Computed values

the AlCl/Rh(100) adsorption system was studied in rev-vdW-DF2, where its change in zero-point energy upon adsorption equals 0.05 eV, its q<sub>Bader</sub>(ads) equals 1.12 e, its work function change upon adsorption at one adsorbate per 1.16 nm² equals 0.42 eV and its largest harmonic frequency of the adsorbed species equals 543 cm-1. Within rev-vdW-DF2, Al(dmap)Cl2 adsorbed on Al-terminated Ni2Al3(10-11) (dmap: 1-dimethylamino-2-propoxide) is found to have a change in zero-point energy upon adsorption of 0 eV, a q<sub>Bader</sub>(ads) of -1.14 e, a work function change upon adsorption at one adsorbate per 1.93 nm² of -0.48 eV and a largest harmonic frequency of the adsorbed species of 3069 cm-1. Within rev-vdW-DF2, Si2H6 adsorbed on Si/Ti-terminated Ti5Si3(0001) (remark: the program warned about an electronic state) is found to have a change in zero-point energy upon adsorption of -0.02 eV, a work function change upon adsorption at one adsorbate per 1.44 nm² of 0.15 eV and a largest harmonic frequency of the adsorbed species of 2155 cm-1. AlCpCl2 adsorbed on Al/Cu-terminated η2-CuAl(001) (axes b < c < a) was studied in rev-vdW-DF2, where its change in zero-point energy upon adsorption equals -0.03 eV, its q<sub>Bader</sub>(ads) equals -0.44 e, its work function change upon adsorption at one adsorbate per 1.23 nm² equals -0.12 eV and its largest harmonic frequency of the adsorbed species equals 3134 cm-1. Within rev-vdW-DF2, AlH2(acac) adsorbed on Al/Cu-terminated θ-CuAl2(101) (acac: acetylacetonate) is found to have a change in zero-point energy upon adsorption of -0.01 eV, a q<sub>Bader</sub>(ads) of -1.43 e, a work function change upon adsorption at one adsorbate per 1.41 nm² of -0.38 eV and a largest harmonic frequency of the adsorbed species of 3065 cm-1. CH<sub>3</sub>CHNCH<sub>3</sub> adspecies on the Al termination of NiAl(100) was studied in rev-vdW-DF2, where its change in zero-point energy upon adsorption equals 0.03 eV, its q<sub>Bader</sub>(ads) equals -1.60 e, its work function change upon adsorption at one adsorbate per 1.0 nm² equals -0.51 eV and its largest harmonic frequency of the adsorbed species equals 2992 cm-1.